| Formula | Symmetry | Method | Bulk elastic modulus [GPa] |
|---|---|---|---|
| Mo4Ta2TiW2 | C2/m, monoclinic | EAM (force field) | 233 |
| CoNiPtCu4 | C2/c | EAM (force field) | 165 |
| AgAuSb2Sn2 | Pca2_1, orthorhombic | PET-MAD-S 1.6 (machine-learned potential) | 68 |
| FeTa5 | P4/mmm, tetragonal | DFT (PBEsol) | 215 |
| AuBr2Rb3 | Immm, orthorhombic | HSE06 hybrid DFT | 11 |
| Pt10GeSi4 | C2/m | DFT (PBEsol) | 225 |
| BaGe2NiZn | F222, orthorhombic | r2SCAN meta-GGA | 54 |
| ordered MgGeP0.5SbAs0.5 | C2, monoclinic | HSE06 hybrid DFT | 53 |
| WAlSe4 | C2/m | PET-OMat-S+D3(BJ) (machine-learned potential) | 66 |
| HfSc4Y | Amm2, orthorhombic | SevenNet-l3i5 (machine-learned potential) | 57 |
| AgAu2GaSc4 | R-3m, rhombohedral | DFT (PBEsol) | 104 |
| AlCoRhZn | F-43m, cubic | DFT (PBEsol) | 198 |